Formula  Space group  System  Theory  Remark  Result
BH3* decomposition to BH2* and H* on the (111) face of iridium carrying 1.9 acetylacetonate groups per square nanometer  -  1.61 nm² cell, acac: acetylacetonate  r2SCAN+rVV10//rev-vdW-DF2  the same calculation in rev-vdW-DF2 missed its lab check on clean surfaces' barriers; any barrier to entering the layer is left out; the saddle is mainly another motion than the bond's breaking; further bonds break past the saddle  E_TS relative to the gas-phase reactant -2.99 eV
zircon (ZrSiO4)  -  Mn incorporated on the Si sublattice  r2SCAN with HSE06 band edges  less sure for a partly filled d or f shell; the host's gap may be too narrow; this method missed its lab check  trap level E_t − E_v (2-/-) 4.60 eV; trap depth E_c − E_t (2-/-) 1.85 eV
SiI3CH3/C54-TiSi2(131) (Si/Ti-terminated, axis convention a < b < c)  -  -  optB88-vdW//rev-vdW-DF2  the same calculation in rev-vdW-DF2 missed its lab check; an adsorbate has partly split; some starts fell apart, so it may be short-lived  E_ads (negative if bound) -2.72 eV; formation energy w.r.t. CH4(g) + SiH4(g) + HI(g) + H2(g) -4.73 eV
ZrB2  P6/mmm  Sb migration by the vacancy mechanism, on Zr's site, paired with a vacancy of Zr  RPBE on r2SCAN geometries  not checked against measurements; may not be converged with the cell's size  binding energy of the solute–vacancy pair (positive values mean binding) 0.60 eV
amorphous InZnO_x (In/Zn = 2/1)  -  In atom (with a share of the trapped electrons; neighbours O at 2.18, 2.18 and 2.21 Å; nearest metal Zn at 2.76 Å; 2.22 Å from the defect) at an O vacancy (charge 0; the missing O was bonded to 1 In and 3 Zn; nearest metals Zn at 1.9 Å, In at 2.2 Å, Zn at 2.3 Å, Zn at 2.3 Å and In at 3.3 Å)  LAK ΔSCF on r2SCAN geometries  not checked against measurements; a learned potential made the glass; includes a lasting rearrangement of the glass  E_B(In 3d) − ⟨E_B(In 3d, defect-free film)⟩ -0.05 eV
glassy Ga2O3  -  Ga atom (bonded to 4 O; 3.14 Å from the defect) at an O vacancy (charge +2; the missing O was bonded to 3 Ga; nearest metals Ga at 2.0 Å, Ga at 2.2 Å, Ga at 2.6 Å, Ga at 3.1 Å and Ga at 3.4 Å)  LAK on r2SCAN geometries  such values missed their lab check; a learned potential made the glass  nuclear quadrupole coupling constant C_Q of ⁷¹Ga 12.4 MHz
N_1 on Nb(110)  -  -  PBEsol  not checked against measurements  adatom adsorption energy, E_ads = E(slab+atom) − E(slab) − E(atom) -8.160 eV
c-elemental silicon  -  substitutional Ga next to substitutional B, overall spin moment 0 μB when the defect charge is 0, 1 μB when it is -1  HISS  the spin is unsure; this method missed its lab check  acceptor ionization energy (-/0) 0.46 eV; trap depth E_c − E_t (-/0) 0.96 eV
pristine Ru(0001) slab  -  band of the symmetric Ru-C stretch of C bonded to two C and three Ru (mixed with the Ru-C stretch of CH bonded to two C and Ru; one mode per cell) at the reacting site after the step C5H5* → C5H4* + H* (earlier: Cp is adsorbed alone), cell area 1.0 nm²  rev-vdW-DF2  such values missed their lab check in r2SCAN+rVV10; the product may have lower forms  harmonic frequency 406 cm-1
single W adatom on the Mo(110) surface alloy with 25 at.% Ag in the outermost layer  -  -  RPBE  the same calculation in r2SCAN+rVV10 missed its lab check on metal adatoms; the adatom is metastable, as it's lower once it enters or rearranges the surface; the added element's arrangement is assumed  adatom adsorption energy, E_ads = E(slab+atom) − E(slab) − E(atom) -6.094 eV
(2×1) Si0.5Ge0.5(100) with one chlorine atom chemisorbed on each atom of the surface dimers  -  etch step (*Si)2SiCl2 + H(g) → (*Si)SiHCl2 + *Si• (H• breaking the Si-Si back bond; once the site has reacted with 1 Cl2), at a site with one Si that starts bonded to Cl at 2.04, Cl at 2.06, Si at 2.33 and Si at 2.33 Å, whose 2.33 Å bond breaks, 1.22 nm² cell  r2SCAN+rVV10  includes the strain of a crowded layer; one random arrangement of the alloy  bond length d_Si–H in the product for the bond formed in the reaction 1.48 Å
In-Ga-Zn oxide (amorphous, 1:3:6 metal atomic ratio)  -  Zn atom (bonded to 4 O; 3.63 Å from the defect) at interstitial H (charge -1; as a hydroxyl; nearest metals Zn at 2.4 Å, Ga at 2.4 Å, Zn at 2.5 Å, Zn at 2.6 Å and Ga at 2.6 Å)  r2SCAN  not checked against measurements; a learned potential made the glass; metals trap two of the electrons, and in HSE06 such forms are almost never as stable as charge +1; includes a lasting rearrangement of the glass; without the cell's charged background, about 0.2 eV higher per unit of positive charge; with the core hole its sign may differ  Zn 1s binding energy shift in the initial-state approximation, relative to the Zn mean in the pristine film 0.02 eV; ΔE_B(Zn 1s, initial state) with respect to the same site in the defect-free cell -0.06 eV
HfO2(001) (monoclinic, fluorinated, bridging F: 7.6 nm⁻²)  -  C atom (bonded to 2 H, C and Zn) of intact adsorbed ZnEt2, coverage 0.95 × 10¹⁴ cm⁻²  HSE06 ΔSCF on r2SCAN+rVV10 geometries  not checked against measurements; one of several forms of this termination; the surface is metastable, as it has a lower form  core-level C 1s binding-energy shift relative to C bonded to 2 H, C and Zn in gaseous ZnEt2 -0.40 eV
zinc-blende gallium monoarsenide  F-43m  Tc incorporated on the Ga sublattice, lowest-energy structure taken separately for each charge  DD-r2SCAN  -  elastic dipole P at charge 0, with P_ij = P δ_ij (positive for expansion of the host) -0.7 eV
OH-terminated amorphous InGaZnO4 (6.9 OH nm⁻²)  -  band of the rock of CH3 bonded to Al (2 modes per cell) at the reacting site before the step O-AlMe(OiPr)* + H2O → O-Al(OH)(OiPr)* + CH4 (earlier: AlMe2(OiPr) monomer binds at O-H and loses Me as CH4), cell area 1.2 nm²  rev-vdW-DF2  not checked against measurements; one small patch, and a learned potential made the glass  infrared band strength per cell for out-of-plane polarisation 9.6 km/mol
single H2 molecule on free-standing pristine H-phase MoS2 monolayer  -  -  HSE06-D3(BJ) on r2SCAN+rVV10 geometries  r2SCAN+rVV10 missed its lab check on the few such cases measured; the gas bonds to the opening on its way, and may stay there; the molecule splits and forms again on the way; partly strain, at r2SCAN+rVV10's lattice constant  ΔE_TS for permeation (vs. free gas) 4.06 eV
V_O with added S near the a-HfO2/a-In3GaZn2O8 interface  -  d_int = 0.1 Å (in a-HfO2, from interface #1)  r2SCAN  one site in one model; one charge is only metastable; the glass itself may hold the carrier; the defect moves or rebonds away from this site; includes a wider rearrangement of the stack; its depth differs with its charge; the same calculation in HSE06 missed its lab check  ε(+5/+4) − E_VBM, a-In3GaZn2O8 -0.27 eV
Ga3AlP4 (gallium aluminum phosphide)  P-43m  F in an interstitial position, ordered phase of the alloy, optimal growth conditions for incorporation, F chemical potential -4.67 eV relative to its elemental reference  r2SCAN with HSE06 band edges  a lower state may be missing; not checked against measurements  charge-state +1 formation energy (E_F at the VB maximum) 2.53 eV; charge-state -1 formation energy (E_F at the VB maximum) 3.40 eV; ΔH_f (E_F = E_VBM + E_g/2) 2.26 eV
cleavage of the Si–N bond of the silicon nitride cluster model SiF3-NHSiH3 by H3PO4 in aqueous solution  -  explicit solvation by 3 further H2O, 1 mol dm⁻³ etchant, by an associative mechanism  ωB97M-V/C-PCM//B3LYP-D4  this method missed its lab check  Gibbs energy change from the separated reactants to the first intermediate (adduct) at 25 °C 14.7 kJ/mol
gaseous TaCl5(py)  -  name: pentachloro(pyridine)tantalum  binary-encounter-Bethe (BEB) theory on G0W0 levels//ωB97X-D3(BJ)  not checked against measurements  maximum total ionisation cross section by electron impact 35.0 Å²; electron energy at the ionization cross section maximum 70 eV
amorphous MgSiO3  -  one H2O molecule, at one cell's bottleneck, in a ring of 1 Mg, 4 Si and 5 O atoms, centred 1.8 Å from the nearest atom of the undisturbed glass, closest contact H to O 1.57 Å  transition-state theory on r2SCAN+rVV10  not checked against measurements; a learned potential made the glass; bonds of the glass change; may hold only below about 10^-10 Pa; for the intact gas, which may also react with the glass; a lower path may be missing; uncertain by an order of magnitude or more; a real film may be far more permeable  log_10 of the 25 °C dilute-gas permeability through that cell, expressed in mol s⁻¹ m⁻¹ Pa⁻¹ -42.9
NiSi (nickel monosilicide)  Pnma  Be incorporated on the Ni sublattice  r2SCAN  -  Be Bader charge 1.49 e; magnetic moment on the Be atom 0 μ_B; relaxation volume ΔV_rel 0.4 Å3; shortest Be-Si interatomic distance 2.30 Å; shortest Be-Ni interatomic distance 2.56 Å
monoclinic zirconium oxide  -  vacancy on the O sublattice next to La incorporated on the Zr sublattice, charge 0, spin 1/2, on the O site with 3 Zr at a mean 2.09 Å, about C1 symmetry, nucleus: Zr with 6 O at 2.03 to 2.28 Å, with the most spin  r2SCAN on HSE06 geometries  hardly checked against measurements for such a metal; much of the isotropic part may be the PAW potential's error; the isotropic part is numerically unsure by about 3 MHz; the orbital term is left out, and may be large; the isotropic part lacks core polarization; in a test radical the isotropic part was over 25% off the all-electron value  ⁹¹Zr isotropic hyperfine coupling constant -55.2 MHz
amorphous AlOF  -  ligand transfer F* + Zn(C2H5)2 → C2H5* + ZnF(C2H5), which hands C2H5 to a top Al atom (originally bonded to 4 F and 2 O), 1.39 nm² cell  ωB97M-V//r2SCAN+rVV10  not checked against measurements; one site of one small amorphous model; the ligand ends on another atom; the starting site has a lower form  reaction energy from the separated reactants to the separated products 1.14 eV; E_des of the gaseous product 1.25 eV